DFT results

Q: What does DLPNO-CCSD(T)/CBS//B3LYP-D4 plus ωB97M-V/SMD solvation give for the splitting of the silicon model compound SiH2(OH)-SiH2F at the Si-Si bond by the OH⁻ anion in water (associative pathway, 3 additional explicit waters, etchant concentration 1 mol/L) (remark: this method missed its lab check)?
A: The reactant-complex free energy at 25 °C, referenced to the free reactants is -14.9 kJ mol⁻¹, the ΔG at 25 °C from the separated reactants to the first transition state (Si–O bond formation with hydrogen transfer) is 35.8 kJ mol⁻¹, the Gibbs energy change from the separated reactants to the first intermediate (adduct) at 25 °C is -4.4 kJ mol⁻¹, the Gibbs energy change from the separated reactants to transition state 2 (Si–Si bond scission) at 25 °C is 20.3 kJ mol⁻¹, the Gibbs energy of the 2nd intermediate with respect to the infinitely separated reactants at 25 °C (bond ruptured, new group attached to the centre) is -8.2 kJ mol⁻¹ and the ΔG‡ for H transfer via TS3 measured from the separated reactants at 25 °C is -4.0 kJ mol⁻¹.

Q: What does PBEsol (partly with r²SCAN force constants) + T-matrix and Boltzmann transport give for the In_C defect in 4H-silicon carbide [P63mc] (4H structure, defect on C_h with net charge +2 and 3 unpaired electrons, carrier scattering not included, mean over crystal directions) (remark: the same calculation in r2SCAN missed its lab check on dopants that give free carriers; the defect's scattering is probably a little low; leaves out scattering by the defect's spin or reorientation; rough, as it's largely extrapolated to long waves; from a small supercell, whose images affect the defect strongly)?
A: The lattice part of the thermal conductivity at 300 K with 1 × 10²¹ defects per cm³ is 38.7 W/(m K).

Q: What does r²SCAN-D4//ωB97X-D3(BJ) give for the gas-phase dissociative ionization e⁻ + WCl3(NH2) → WCl2(NH2) + Cl⁺ + 2 e⁻ (remark: not checked against measurements)?
A: The 0 K thermochemical threshold energy is 16.92 eV.

Task: estimate the HSE06 on r²SCAN geometries result for a Zn atom (bonded to 3 O; to 4 O without the defect; 1.77 Å from the defect) at an O vacancy holding one H (charge -1; as H on metal; the missing O was bonded to 1 In, 1 Ga and 1 Zn; nearest metals In at 1.7 Å, Zn at 1.8 Å, Ga at 2.3 Å, In at 3.7 Å and In at 4.2 Å) in a-InGaZnO4 at a low density of 4.75 g/cm³ (remark: such values missed their lab check; a learned potential made the glass; metals trap two of the electrons, and in HSE06 such forms are almost never as stable as charge +1).
Answer: electric quadrupole interaction constant C_Q(⁶⁷Zn) -12.0 MHz

Task: estimate the r²SCAN+rVV10 result for one He atom in a-SiO2 (normal density, bond-switching model) (most favorable site in one cell, center to nearest glass atom 3.1 Å before insertion, shortest contact after insertion 3.11 Å for He–O, no thermal motion) (remark: the glass is a bond-switching model).
Answer: highest harmonic frequency of the guest (host atoms fixed) 90 1/cm and 2nd highest harmonic vibrational wavenumber of the guest in the rigid glass 80 1/cm

Task: estimate the HSE result for a regular Si atom (as a self-trapping site) near the interface of HfO2/SiO2 on Si0.75Ge0.25(001) strained to Si (0.9 Å into the amorphous SiO2 from interface 3, the second interface of SiO2 with HfO2, at a site bonded to 4 O, Fermi level at the VBM of Si0.75Ge0.25) (remark: one site in one model; not checked against measurements).
Answer: charge-state 0 formation energy measured from the as-built neutral site 0.00 eV

Q: What does BEEF-vdW on rev-vdW-DF2 geometries give for an ordered monolayer of the phosphonic acid C12H27O3P (R-PO(OH)2 → RPO3H* + ½ H2, R = dodecyl) on unmodified iridium (111) (surface density 5.24 molecules per nm², 1 in each cell) (remark: not checked against measurements)?
A: The φ (uncoated substrate) is 5.72 eV.

Q: What does r²SCAN + a Boltzmann size-effect model give for ReBe2 [P63/mmc] ((10-11) top surface, current in that plane and perpendicular to [-12-10], single crystal with fully diffuse surfaces) (remark: not checked against measurements; its bulk resistivity comes from a calculation that missed its lab check)?
A: The resistivity at 295 K for a film thickness of 5 nm is 20.8 μΩ·cm, the resistivity at 295 K for a film thickness of 10 nm is 16.9 μΩ·cm and the resistivity at 295 K for a film thickness of 20 nm is 14.8 μΩ·cm.

Q: What does LAK on r²SCAN geometries give for an O atom (bonded to 3 Ga at 1.82 to 1.97 Å) in a-GaZnO (Ga:Zn = 5:1) (undefected host, quenched structure no. 2) (remark: such values missed their lab check; a learned potential made the glass)?
A: The ¹⁷O quadrupole coupling constant (C_Q) is 4.56 MHz.

Q: What does DD-r²SCAN give for the Hg_Hf defect in m-hafnia (total magnetic moment 1 μB for q = +1 and 0 μB for q = 0)?
A: The charge-state transition level (0/1+) referenced to the VBM is 1.44 eV and the charge-state transition level (0/1+) under the CBM is 5.14 eV.

Task: estimate the HSE06-D3//r²SCAN+rVV10 result for benzene adsorbed on bare Cu2O(111) (undissociated, 0.81 molecules/nm²).
Answer: adsorption energy, negative when adsorption is favourable -1.26 eV

Q: What does PBE0-D3(BJ)/SMD//B3LYP-D4 with no outer waters give for the aqueous-phase ligand exchange between [AuCl(H2O)] and Cl⁻ yielding [AuCl2]⁻ + H2O (remark: the same calculation in ωB97M-V/SMD missed its lab check; the method's mean absolute error on like measurements is 8.8 log units)?
A: The common logarithm of the equilibrium binding constant at 25 °C is 15.3.

Q: What does a collision-limit estimate on ωB97M-V//PBE0-D3(BJ) give for the gas-phase reaction SiMe3(OSiH3) → SiMe3 + OSiH3 (remark: not checked against measurements)?
A: The upper-bound log10 k(p→∞) at 200 °C, with k in s⁻¹ is -44.6, the upper-bound log10 k(p→∞) at 300 °C, with k in s⁻¹ is -33.5 and the upper-bound log10 k(p→∞) at 400 °C, with k in s⁻¹ is -25.7.

Task: estimate the ωB97M-V//ωB97X-D3(BJ) result for the gas-phase dissociative electron attachment e⁻ + AlCl2(OiPr) → AlCl2 + OiPr⁻ (remark: not checked against measurements).
Answer: 0 K thermochemical threshold energy 3.22 eV

Q: What does r²SCAN+rVV10 give for lone palladium adatom on suspended monolayer graphene with a subnanometre one-ring pore (six C atoms removed) whose 6 edge atoms are each capped by one fluorine atom (adsorption minimum, periodically repeated 72-atom sheet)?
A: The vacuum level on the atom's side minus Fermi level is 3.94 eV.

Task: estimate the LAK with a full core hole on r²SCAN geometries result for an O atom (neighbours Ga at 1.90 Å (which has 4 O), Zn at 2.02 Å (5 O), Zn at 2.07 Å (4 O), Zn at 2.10 Å (5 O); 3.96 Å from the defect) at an O vacancy (charge 0; the missing O was bonded to 1 In, 1 Ga and 1 Zn; nearest metals Ga at 1.4 Å, Zn at 1.5 Å, In at 2.8 Å, Ga at 3.3 Å and Zn at 3.5 Å) in amorphous In-Ga-Zn oxide (In:Ga:Zn = 1:1:4) (1 eV broadening, energy scale calibrated to ZnO's measured peak) (remark: such values missed their lab check; a learned potential made the glass).
Answer: onset energy of the oxygen K-edge NEXAFS spectrum at the 0.25 Mb level 532.21 eV, O K-edge XAS centroid (528–548 eV) 538.45 eV, O K-edge XAS peak position (1st of 3 peaks) 534.0 eV, hν at the 2nd of 3 O K-edge absorption maxima 538.0 eV and O K-edge absorption peak energy (3rd of 3 peaks) 541.9 eV

Task: estimate the RPBE ΔSCF on r²SCAN+rVV10 geometries result for a Si atom (bonded to N of the surface) of reacted SiCl4 (split into Si (on N) and 4 × Cl (on Ta)) on bare cubic TaN(100), distorted (coverage 0.65 per nm²) (remark: its lab check passed, but had no case like this; the thin slab distorts; the surface is metastable, as it has a lower form; the slab is probably too thin, so it may be 0.4 eV off; other products may be lower).
Answer: Si 2p3/2 core-level binding energy (CLBE, Fermi-level reference, aligned to one measured peak) 101.23 eV

Q: What does GGA-PBEsol give for Be-doped rock-salt MgO (1 Be replacing Mg in 16 formula units) ((001) film, biaxial ε_∥ = +2%, SG Cm, pc axes a ≤ b) (remark: the same calculation in PBEsol on the r2SCAN+rVV10 structure missed its lab check)?
A: The high-frequency dielectric constant along a is 3.25, the high-frequency relative permittivity ε_∞ in the b direction is 3.25 and the ε_∞ (E ∥ c) is 3.18.

Q: What does HSE06 on r²SCAN+rVV10 geometries give for wurtzite-structure AlN containing 16.7 at.% magnesium and 16.7 at.% hafnium relative to total cations (zero pressure, single Al32Mg8Hf8N48 SQS realization, uniform (no nucleation or domain walls) switching through the layered hexagonal structure) (remark: not checked against measurements)?
A: The barrier height for polarization switching is 99.6 meV per formula unit.

Task: estimate the HSE result for As on N's site in BN [F-43m] (remark: the host's gap may be too narrow).
Answer: charge-state transition level (0/1+) referenced to the VBM 0.77 eV and charge-state transition level (0/1+) under the CBM 5.02 eV

Q: What does PBE0-D3(BJ)//ωB97X-D3(BJ) give for dissociative electron attachment to gas-phase CCl3O yielding O⁻ and CCl3 (parent molecule: trichloromethoxy radical) (remark: not checked against measurements)?
A: The 0 K thermochemical threshold energy is 2.26 eV.

Task: estimate the rev-vdW-DF2 result for the reaction Rh(hfac)(CO)2(g) + 1/2 H2(g) + 2 O2(g) → Rh(s) + CF3CHO(g) + CF2O(g) + 2 CO2(g) + 2 CO(g) + HF(g) (hfac: hexafluoroacetylacetonate) (remark: this method missed its lab check, putting depositions too far uphill).
Answer: reaction energy without zero-point or thermal corrections -6.76 eV, Δ_rG at 200 °C, p_i = 1 bar for every gas -9.53 eV, Δ_rG at 300 °C, p_i = 1 bar for every gas -10.08 eV and Δ_rG at 400 °C, p_i = 1 bar for every gas -10.63 eV

Task: estimate the RPBE//rev-vdW-DF2 result for SiF adspecies on the Si termination of NbSi2(10-12) (remark: the same calculation in rev-vdW-DF2 missed its lab check).
Answer: formation energy referenced to gas-phase HF, SiH4 and H2 -1.48 eV

Q: What does RPBE give for an isolated Cu adatom on Co(0001) with 25% Ge in the top layer (remark: the same calculation in r2SCAN+rVV10 missed its lab check on metal adatoms; the added element's arrangement is assumed)?
A: The ΔE_ads from the free atom (negative = exothermic) is -2.275 eV.

Task: estimate the r²SCAN+rVV10 result for MoCl5 adsorbed on a full inhibitor layer of acetylacetone (enol) (bound by Hacac → C5H7O2* + ½ H2; 2.7 per nm²) on bare W(110) slab (1.48 nm² surface unit cell) (remark: the inhibitors move aside, over an unknown barrier).
Answer: shortest Cl–W distance between the molecule and the surface (Cl in the molecule, W in the surface) 2.41 angstrom, shortest Mo–W distance between the molecule and the surface (Mo in the molecule, W in the surface) 2.75 angstrom, precursor Mo height above the top non-hydrogen atom of the undisturbed layer -1.0 angstrom and Bader net charge of the adsorbate -1.67 e

Q: What does ωB97M-V//ωB97X-D3(BJ) give for the gas-phase dissociative ionization e⁻ + Ta(NtBu)(NMe2)3 → Ta(NtBu)(NMe2)2⁺ + NMe2 + 2 e⁻ (remark: not checked against measurements)?
A: The 0 K thermochemical threshold energy is 9.94 eV.

Task: estimate the HSE06 on r²SCAN geometries result for an O atom (bonded to 2 In and 2 Ga; 3.57 Å from the defect) at interstitial H (charge +1; as a hydroxyl; nearest metals Ga at 2.4 Å, In at 2.6 Å, In at 2.7 Å, In at 3.0 Å and Ga at 3.3 Å) in amorphous In-Ga-Zn oxide (In:Ga:Zn = 2:2:1) (remark: such values missed their lab check; a learned potential made the glass; includes a lasting rearrangement of the glass).
Answer: ¹⁷O quadrupole coupling constant (C_Q) 3.27 MHz

Task: estimate the GGA-PBEsol result for Zr_i diffusion in diamond (carbon) (path: the lowest for long-range travel, charge 0) (remark: depends on the cell's size; the same calculation in r2SCAN missed its lab check).
Answer: volume of migration, defined as +∂E_m/∂p -0.9 Å^3, rate of change of the diffusion barrier with equibiaxial tensile strain in the (001) plane, lowest value over orientations -262 meV/%, biaxial strain sensitivity of the activation energy for migration, (001) plane, tension positive, signed maximum over orientations 524 meV/%, (∂E_m/∂ε)_min over orientations, uniaxial stress along [110], tension positive -358 meV/% and maximum strain derivative of the migration barrier over orientations, uniaxial stress along [110] (tensile strain positive) 305 meV/%

Task: estimate the DD-PBE0 on HSE06 geometries result for the As_Si defect in β-silicon nitride (charge 0, spin 1/2, about Cs symmetry, nucleus: Si with 4 N at 1.68 to 1.73 Å, 3.02 Å from the atom with the most spin, mean of 2 alike) (remark: this charge is never the stable one; the isotropic part lacks core polarization).
Answer: isotropic part of the ²⁹Si hyperfine tensor -18.9 MHz and silicon-29 dipolar hyperfine coupling constant (A∥ − A_iso)/2 -3.33 MHz

Q: What does RPBE//r²SCAN+rVV10 give for the removal of one surface atom as H2O(g) on initially bare ZrO2(-111) (monoclinic phase) + 1.5 HBr/nm² adsorbed (surface unit cell of 1.33 nm²) (remark: not checked against measurements; an upper bound)?
A: The lowest-energy removal cost among the sites examined, any ligands taken off the surface is 1.74 eV.

Q: What does r²SCAN+rVV10 give for a free-standing (0001) film of 2 cation layers cut from wurtzite (P63mc) ZnO (bare, faces named by its polarization as cut) (remark: not checked against measurements; the film left that phase as it relaxed, and what it became depends on the search)?
A: The ECN of cation layer 1 from the P+ surface is 3.1 and the ECN of cation layer 2 from the P+ surface is 3.1.

Task: estimate the HSE result for interstitial C near the interface of SiO2 with the ±c faces of 4H-SiC (4.5 Å into the amorphous SiO2 from interface 2, the C face, (000-1), of 4H-SiC against SiO2, bonded to 1 O + 1 Si at charge +2, bonded to 1 O + 2 Si at charge -2, Fermi level at the VBM of 4H-SiC, against graphite) (remark: one site in one model; includes a wider rearrangement of the stack; not checked against measurements).
Answer: formation energy (q = +1) 3.86 eV and formation energy (q = 0) 4.32 eV